Crystal; System; Functional; Remark; Oxygen-17 quadrupolar coupling C_Q [MHz]
amorphous phase of InGaZnO₄ (270 K/ps quench); O atom (bonded to 2 Ga and 1 Zn at 1.86 to 1.92 Å), undefected host, quenched structure no. 6; HSE06 on r2SCAN geometries; "such values missed their lab check; a learned potential made the glass"; 4.67